compound, case, method, remark, harmonic vibrational frequency of the band's lowest mode [cm⁻¹], harmonic wavenumber of the highest mode in the band [cm⁻¹]
amorphous HfO2 with a surface OH density of 6.7 nm⁻², "band of the antisymmetric Hf-O stretch of OH bonded to two Hf (mixed with the Hf-O stretch of O bonded to two Hf; the lower in wavenumber of 2 such; 2 modes per cell) at the reacting site after the step O-HfCl3* + H2O → O-HfCl2(OH)* + HCl (earlier: HfCl4 binds at O-H and loses Cl as HCl), slab model with a cell area of 1.2 nm²", r2SCAN+rVV10, "such values missed their lab check in r2SCAN+rVV10; one small patch, and a learned potential made the glass; the product may have lower forms; less sure, as it couples to atoms that were held", 417, 444